Simulation summary

The (010) surface of Cd2ZnSe2S in Cmc21 was studied in r²SCAN+rVV10, where its surface energy γ equals 0.5 J m-2.
Within r²SCAN, the In4IrSr (101) surface in No. 51 is found to have a surface energy γ of 0.9 J m-2.
Within r²SCAN, the Cu2PbO2 (111) surface in No. 15 is found to have a surface energy γ of 0.5 J m-2.
the IrGeAs (20-1) surface in No. 14 was studied in r²SCAN, where its surface energy γ equals 1.4 J m-2.
the X2-Y2SiO5 (11-1) surface was studied in r²SCAN+rVV10, where its surface energy γ equals 1.4 J m-2.
the CuSrTeF (101) surface in No. 129 was studied in r²SCAN+rVV10, where its surface energy γ equals 0.6 J m-2.
Within r²SCAN, the (10-14) surface of Ba2BiIrO6 in R-3 is found to have a surface energy γ of 0.7 J m-2.
the CdAg2GeS4 (103) surface in No. 82 was studied in r²SCAN+rVV10, where its surface energy γ equals 0.6 J m-2.
the HgBa (221) surface in No. 221 was studied in r²SCAN, where its surface energy γ equals 0.5 J m-2.
Within r²SCAN, the (011) surface of ZnIn2SeS3 in P1 is found to have a surface energy γ of 0.5 J m-2.
Within r²SCAN+rVV10, the CuNi2Ca2 (041) surface in No. 64 (nonmagnetic calculation) is found to have a surface energy γ of 1.1 J m-2.
Within r²SCAN, the In2BaP2 (210) surface in No. 11 is found to have a surface energy γ of 0.5 J m-2.